Computed values

According to GGA-PBEsol, Sr (Im-3m) has a maximum zone-centre phonon frequency ω_max of the modelled cell of 107.9 cm-1 and a ν_VRH of 0.266. In the lab, Sr (fcc, Fm-3m) shows a Poisson's ratio of 0.28 (polycrystal, derived from measured elastic moduli). At the GGA-PBEsol level, AlB3As4 (P-43m, #215) shows a maximum zone-centre phonon frequency ω_max of the modelled cell of 635.1 cm-1 and a formation energy referenced to the F-43m phases of AlAs and BAs of 213.7 meV atom⁻¹. At the GGA-PBEsol level, K5Na3O4 (P-43m) shows a maximum zone-centre phonon frequency ω_max of the modelled cell of 350.1 cm-1. At the GGA-PBEsol level, ordered AlSb0.75P0.25 (P-43m, #215) shows a maximum zone-centre phonon frequency ω_max of the modelled cell of 362.6 cm-1 and a formation energy referenced to the F-43m phases of AlP and AlSb of 47.34 meV atom⁻¹. According to GFN1-xTB (tight binding), CuAu-ordered Al0.5Ga0.5As has a maximum zone-centre phonon frequency ω_max of the modelled cell of 328.4 cm-1. According to GGA-PBEsol, AlBAs2 (P-4m2, #115) has a maximum zone-centre phonon frequency ω_max of the modelled cell of 605.5 cm-1. According to GGA-PBEsol, cubic cadmium fluoride has a maximum zone-centre phonon frequency ω_max of the modelled cell of 395.5 cm-1, a ν_VRH of 0.368, a longitudinal acoustic velocity (polycrystalline average) of 4.887 km/s, a transverse elastic wave velocity in the polycrystal of 2.232 km/s and an elastic Debye temperature θD of 317.8 K. Experimentally, it has a Poisson's ratio of 0.36 (fluorite, 295 K, Hill average of single-crystal constants, ultrasonic pulse), a longitudinal speed of sound of 4.829 km/s (fluorite, 295 K, Hill average of single-crystal constants, ultrasonic pulse), a transverse speed of sound of 2.274 km/s (fluorite, 295 K, Hill average of single-crystal constants, ultrasonic pulse) and a Debye temperature of 337 K (fluorite, from elastic constants). At the GGA-PBEsol level, zinc-blende gallium phosphide shows a maximum zone-centre phonon frequency ω_max of the modelled cell of 359.3 cm-1, a ν_VRH of 0.242, a longitudinal acoustic velocity (polycrystalline average) of 6.128 km/s, a transverse elastic wave velocity in the polycrystal of 3.573 km/s and an elastic Debye temperature θD of 434.1 K. As measured, GaP (F-43m) has a Poisson's ratio of 0.31 (single crystal), a longitudinal speed of sound of 6.32 km/s (298 K), a transverse speed of sound of 3.75 km/s and a Debye temperature of 445 K (zincblende).